Simulation summary

## the gas-phase protolysis RuF5 + CH3CH(CH3)OH → Ru(CH3CH(CH3)O)F4 + HF
transition-state theory with Eckart tunneling on ωB97M-V//ωB97X-D3(BJ) results
remark: this method missed its lab check on rates; in ωB97M-V at 300 °C it's limited by collisions, so only an upper bound; overstated, as the saddle lies below the reactants
log10 of the high-pressure-limit rate constant (cm³ molecule⁻¹ s⁻¹) at 100 °C: -9.5
log10 of the high-pressure-limit rate constant (cm³ molecule⁻¹ s⁻¹) at 200 °C: -9.4
log10 of the high-pressure-limit rate constant (cm³ molecule⁻¹ s⁻¹) at 300 °C: -9.4
log10 of the high-pressure-limit rate constant (cm³ molecule⁻¹ s⁻¹) at 400 °C: -9.4

## the gas-phase abstraction Si(CH3)3(N(CH3)2) + O → Si(CH3)3(N(CH2)(CH3)) + OH
transition-state theory with Eckart tunneling on PW6B95-D3(BJ)//ωB97X-D3(BJ) results
remark: overstated, as the saddle lies below the reactants
log10 of the high-pressure-limit rate constant (cm³ molecule⁻¹ s⁻¹) at 100 °C: -9.6
log10 of the high-pressure-limit rate constant (cm³ molecule⁻¹ s⁻¹) at 200 °C: -10.0
log10 of the high-pressure-limit rate constant (cm³ molecule⁻¹ s⁻¹) at 300 °C: -10.3
log10 of the high-pressure-limit rate constant (cm³ molecule⁻¹ s⁻¹) at 400 °C: -10.5

## metathesis reaction SiF₃CH₂CH₃ + Zn(C₂H₅)₂ → SiF₂(CH₂CH₃)₂ + Zn(C₂H₅)F in the gas phase
transition-state theory with Eckart tunneling on r2SCAN-D4//ωB97X-D3(BJ) results
remark: not checked against measurements
log10 of the high-pressure-limit rate constant (cm³ molecule⁻¹ s⁻¹) at 100 °C: -29.5
log10 of the high-pressure-limit rate constant (cm³ molecule⁻¹ s⁻¹) at 200 °C: -26.7
log10 of the high-pressure-limit rate constant (cm³ molecule⁻¹ s⁻¹) at 300 °C: -24.8
log10 of the high-pressure-limit rate constant (cm³ molecule⁻¹ s⁻¹) at 400 °C: -23.4

## the gas-phase oxidative addition Pt(CH3)2(CO)2 + CH4 → PtH(CH3)3(CO)2
transition-state theory with Eckart tunneling on PBE0-D3(BJ)//ωB97X-D3(BJ) results
remark: the same calculation in ωB97M-V missed its lab check on rates; may be far slower at low pressure
log10 of the high-pressure-limit rate constant (cm³ molecule⁻¹ s⁻¹) at 100 °C: -45.0
log10 of the high-pressure-limit rate constant (cm³ molecule⁻¹ s⁻¹) at 200 °C: -38.2
log10 of the high-pressure-limit rate constant (cm³ molecule⁻¹ s⁻¹) at 300 °C: -33.8
log10 of the high-pressure-limit rate constant (cm³ molecule⁻¹ s⁻¹) at 400 °C: -30.6

## formation of CuH(GeH₃)Cl from CuCl and GeH₄ by gas-phase oxidative addition
transition-state theory with Eckart tunneling on ωB97M-V//ωB97X-D3(BJ) results
remark: this method missed its lab check on rates; needs a change of spin, so may be far slower; may be far slower at low pressure; a path in another spin may be far faster
log10 of the high-pressure rate constant k∞ (cm³ molecule⁻¹ s⁻¹) on the triplet potential energy surface at T = 100 °C: -47.1
log10 of the high-pressure rate constant k∞ (cm³ molecule⁻¹ s⁻¹) on the triplet potential energy surface at T = 200 °C: -39.4
log10 of the high-pressure rate constant k∞ (cm³ molecule⁻¹ s⁻¹) on the triplet potential energy surface at T = 300 °C: -34.3
log10 of the high-pressure rate constant k∞ (cm³ molecule⁻¹ s⁻¹) on the triplet potential energy surface at T = 400 °C: -30.7

## gas-phase protolysis TiCpCl3 + HI → TiCpCl2I + HCl
transition-state theory with Eckart tunneling on PW6B95-D3(BJ)//ωB97X-D3(BJ) results
remark: the same calculation in ωB97M-V missed its lab check on rates
log10 of the high-pressure-limit rate constant (cm³ molecule⁻¹ s⁻¹) at 100 °C: -22.7
log10 of the high-pressure-limit rate constant (cm³ molecule⁻¹ s⁻¹) at 200 °C: -20.9
log10 of the high-pressure-limit rate constant (cm³ molecule⁻¹ s⁻¹) at 300 °C: -19.7
log10 of the high-pressure-limit rate constant (cm³ molecule⁻¹ s⁻¹) at 400 °C: -18.9

## protolytic elimination of H₂ from SiH₂Cl₂ + HBr to form SiHBrCl₂ in the gas phase
transition-state theory with Eckart tunneling on CCSD(T)//ωB97X-D3(BJ) results
remark: the same calculation in ωB97M-V missed its lab check on rates; its basis overbinds saddles with such heavy atoms, so the barrier is probably too low
log10 of the high-pressure-limit rate constant (cm³ molecule⁻¹ s⁻¹) at 100 °C: -35.5
log10 of the high-pressure-limit rate constant (cm³ molecule⁻¹ s⁻¹) at 200 °C: -30.7
log10 of the high-pressure-limit rate constant (cm³ molecule⁻¹ s⁻¹) at 300 °C: -27.5
log10 of the high-pressure-limit rate constant (cm³ molecule⁻¹ s⁻¹) at 400 °C: -25.2

## the gas-phase ligand exchange Rh(EtCp)(CO)2 + Al(CH3)3 → Rh(CH3)(CO)2 + Al(EtCp)(CH3)2
transition-state theory with Eckart tunneling on r2SCAN-D4//ωB97X-D3(BJ) results
remark: not checked against measurements; one step's saddle wasn't found in DFT
log10 of the high-pressure-limit rate constant (cm³ molecule⁻¹ s⁻¹) at 100 °C: -30.1
log10 of the high-pressure-limit rate constant (cm³ molecule⁻¹ s⁻¹) at 200 °C: -25.6
log10 of the high-pressure-limit rate constant (cm³ molecule⁻¹ s⁻¹) at 300 °C: -23.4
log10 of the high-pressure-limit rate constant (cm³ molecule⁻¹ s⁻¹) at 400 °C: -22.2

## the gas-phase protolysis SiI3CH3 + HI → SiI4 + CH4
transition-state theory with Eckart tunneling on r2SCAN-D4//ωB97X-D3(BJ) results
remark: the same calculation in ωB97M-V missed its lab check on rates
log10 of the high-pressure-limit rate constant (cm³ molecule⁻¹ s⁻¹) at 100 °C: -42.4
log10 of the high-pressure-limit rate constant (cm³ molecule⁻¹ s⁻¹) at 200 °C: -36.3
log10 of the high-pressure-limit rate constant (cm³ molecule⁻¹ s⁻¹) at 300 °C: -32.4
log10 of the high-pressure-limit rate constant (cm³ molecule⁻¹ s⁻¹) at 400 °C: -29.6

## the gas-phase protolysis MoOCl2F2 + HF → MoOClF3 + HCl
transition-state theory with Eckart tunneling on PW6B95-D3(BJ)//ωB97X-D3(BJ) results
remark: the same calculation in ωB97M-V missed its lab check on rates
log10 of the high-pressure-limit rate constant (cm³ molecule⁻¹ s⁻¹) at 100 °C: -17.9
log10 of the high-pressure-limit rate constant (cm³ molecule⁻¹ s⁻¹) at 200 °C: -16.9
log10 of the high-pressure-limit rate constant (cm³ molecule⁻¹ s⁻¹) at 300 °C: -16.2
log10 of the high-pressure-limit rate constant (cm³ molecule⁻¹ s⁻¹) at 400 °C: -15.8

## the gas-phase protolysis W(NH2)F5 + NH3 → W(NH2)2F4 + HF
transition-state theory with Eckart tunneling on ωB97M-V//ωB97X-D3(BJ) (ωB97X-V for some structures) results
remark: this method missed its lab check on rates
log10 of the high-pressure-limit rate constant (cm³ molecule⁻¹ s⁻¹) at 100 °C: -23.3
log10 of the high-pressure-limit rate constant (cm³ molecule⁻¹ s⁻¹) at 200 °C: -21.4
log10 of the high-pressure-limit rate constant (cm³ molecule⁻¹ s⁻¹) at 300 °C: -20.0
log10 of the high-pressure-limit rate constant (cm³ molecule⁻¹ s⁻¹) at 400 °C: -19.1

## the gas-phase insertion BBr3 + SiF2 → BBr2SiBrF2
transition-state theory with Eckart tunneling on r2SCAN-D4//ωB97X-D3(BJ) results
remark: the same calculation in ωB97M-V missed its lab check on rates; may be far slower at low pressure
log10 of the high-pressure-limit rate constant (cm³ molecule⁻¹ s⁻¹) at 100 °C: -13.8
log10 of the high-pressure-limit rate constant (cm³ molecule⁻¹ s⁻¹) at 200 °C: -13.9
log10 of the high-pressure-limit rate constant (cm³ molecule⁻¹ s⁻¹) at 300 °C: -13.9
log10 of the high-pressure-limit rate constant (cm³ molecule⁻¹ s⁻¹) at 400 °C: -13.9

## gas-phase abstraction reaction of Cl atoms with RhH(CO)₄ to give Rh(CO)₄ and HCl
transition-state theory with Eckart tunneling on PW6B95-D3(BJ)//ωB97X-D3(BJ) results
remark: not checked against measurements; in ωB97M-V at 300 °C it's limited by collisions, so only an upper bound; overstated, as the saddle lies below the reactants
log10 of the high-pressure-limit rate constant (cm³ molecule⁻¹ s⁻¹) at 100 °C: -9.4
log10 of the high-pressure-limit rate constant (cm³ molecule⁻¹ s⁻¹) at 200 °C: -9.3
log10 of the high-pressure-limit rate constant (cm³ molecule⁻¹ s⁻¹) at 300 °C: -9.3
log10 of the high-pressure-limit rate constant (cm³ molecule⁻¹ s⁻¹) at 400 °C: -9.3

## protolytic elimination of HCl from WCl₆ + CH₃CH₂OH to form W(CH₃CH₂O)Cl₅ in the gas phase
transition-state theory with Eckart tunneling on r2SCAN-D4//ωB97X-D3(BJ) (ωB97X-V for some structures) results
remark: the same calculation in ωB97M-V missed its lab check on rates; part of the path wasn't followed, so the barrier may be higher
log10 of the high-pressure-limit rate constant (cm³ molecule⁻¹ s⁻¹) at 100 °C: -22.1
log10 of the high-pressure-limit rate constant (cm³ molecule⁻¹ s⁻¹) at 200 °C: -20.4
log10 of the high-pressure-limit rate constant (cm³ molecule⁻¹ s⁻¹) at 300 °C: -19.3
log10 of the high-pressure-limit rate constant (cm³ molecule⁻¹ s⁻¹) at 400 °C: -18.5

## metathesis reaction CoCl₂ + SiH₂Cl₂ → CoHCl + SiHCl₃ in the gas phase
transition-state theory with Eckart tunneling on CCSD(T)//ωB97X-D3(BJ) results
remark: not checked against measurements; its basis overbinds saddles with such heavy atoms, so the barrier is probably too low
log10 of the high-pressure-limit rate constant (cm³ molecule⁻¹ s⁻¹) at 100 °C: -21.2
log10 of the high-pressure-limit rate constant (cm³ molecule⁻¹ s⁻¹) at 200 °C: -19.6
log10 of the high-pressure-limit rate constant (cm³ molecule⁻¹ s⁻¹) at 300 °C: -18.6
log10 of the high-pressure-limit rate constant (cm³ molecule⁻¹ s⁻¹) at 400 °C: -17.8

## gas-phase abstraction by H from V(N(CH₃)₂)4, giving V(CH₃NCH₂)(N(CH₃)₂)3 + H₂
transition-state theory with Eckart tunneling on r2SCAN-D4//ωB97X-D3(BJ) results
remark: not checked against measurements
log10 of the high-pressure-limit rate constant (cm³ molecule⁻¹ s⁻¹) at 100 °C: -8.7
log10 of the high-pressure-limit rate constant (cm³ molecule⁻¹ s⁻¹) at 200 °C: -8.7
log10 of the high-pressure-limit rate constant (cm³ molecule⁻¹ s⁻¹) at 300 °C: -8.7
log10 of the high-pressure-limit rate constant (cm³ molecule⁻¹ s⁻¹) at 400 °C: -8.8